1. LaThIr2 in Pmmn, (001) surface: DFT (PBE) E_surf 0.67 J/m2
2. B2 LaMg in Pm-3m, (110) surface: DFT (PBE) E_surf 0.79 J/m2
3. tetragonal CaPtBe (103) surface in No. 109: r2SCAN+rVV10 E_surf 1.27 J/m2
4. orthorhombic CeSi (010) surface in No. 63: DFT (PBE) E_surf 0.78 J/m2
5. rhombohedral CsTi2S4 (10-14) surface in No. 166: DFT (PBE) E_surf 0.24 J/m2
6. rhombohedral Li4TeI2 (0001) surface in No. 166: r2SCAN+rVV10 E_surf 0.08 J/m2
7. cubic HfTa (100) surface in No. 221: DFT (PBE) E_surf 1.85 J/m2
8. rhombohedral Ca2Pd3Ge (10-11) surface in No. 166: r2SCAN+rVV10 E_surf 1.29 J/m2
9. ottemannite Sn2S3 (102) surface: r2SCAN+rVV10 E_surf 0.31 J/m2
10. tetragonal BaRhGe3 (103) surface in No. 107: DFT (PBE) E_surf 0.80 J/m2
11. trigonal ordered Cs0.5Li1.5Pt3 (0001) surface in No. 162, another cut of the same face: DFT (PBE) E_surf 0.51 J/m2
12. hexagonal SrLa2Au3Si3 (10-13) surface in No. 187: DFT (PBE) E_surf 0.87 J/m2